Simulation summary

Task: estimate the HSE06 result for an O vacancy in amorphous In-Ga-Zn oxide (In:Ga:Zn = 1:4:1) (mean over sites, Fermi level at the conduction band minimum, against ½O2) (remark: a learned potential made the glass; not checked against measurements; some of its traps are shallow in r2SCAN, and may ionise in a larger cell).
Answer: E_form, charge state 0 3.71 eV

Task: estimate the r2SCAN result for oxygen interstitial (O_i) in amorphous Ga-Zn oxide with Ga:Zn = 1:5 (at a site where it rests at charge 0 as a peroxide ion, with O bonded to Zn at 1.90 Å, Zn at 1.97 Å, and O bonded to Zn at 2.07 Å, Zn at 2.08 Å, Fermi level at the conduction band minimum, against ½O2) (remark: a learned potential made the glass; not checked against measurements, and a related check on crystals missed; one site in one model).
Answer: E_form, charge state 0 0.66 eV and E_form, charge state -2 -1.09 eV